First-principles data

compound & case & theory & shortest Te–S bond length, q = +2 [angstrom] & distance of the Te atom from the lattice site, charge +2 [angstrom] \\
\hline
greenockite (cadmium(II) sulfide) & tellurium substituting for sulfur & DD-RSH-CAM & 2.46 & 0.72 \\